WZnAl2 [I4/mmm] / PBEsol with the coupling to phonons, with spin-orbit coupling / γ (with SOC) 0.81 mJ/(mol K²)
TaW7 [P4/mmm] / r2SCAN+rVV10 / photon-energy span of the hyperbolic band 0.00 eV / chroma C* 3 / CIE L* 79 / redness (a*) 2 / b* 2 / smallest principal value of ħω_p 6.38 eV